Calculated properties

wurtzite GeC (P63mc)
functional: DFT (PBE)
energy relative to the Cm structure: -330.8 meV/atom

zinc-blende Si0.5Sn0.5
functional: DFT-LDA
remark: doubtful: it includes the strain energy of another functional's geometry
energy relative to the Cm structure: 31.40 meV/atom

B33 CuZr
functional: SCAN
remark: doubtful: it includes the strain energy of another functional's geometry
energy relative to the Cm structure: 8.03 meV/atom

CuAu-ordered GaAlN2 (P-4m2)
functional: RPBE
remark: doubtful: it includes the strain energy of another functional's geometry
energy relative to the Cm structure: 8.97 meV/atom

ordered Mg0.5Zn0.5O (P3m1)
functional: DFT (PBE)
remark: doubtful: it includes the strain energy of another functional's geometry
energy relative to the Cm structure: -1.33 meV/atom

3C-SiC (F-43m)
functional: MACE-MPA-0 (machine-learned potential)
energy relative to the Cm structure: -668.6 meV/atom

zinc-blende Si0.5Ge0.5
functional: PBE+SOC
remark: doubtful: it includes the strain energy of another functional's geometry
energy relative to the Cm structure: 15.14 meV/atom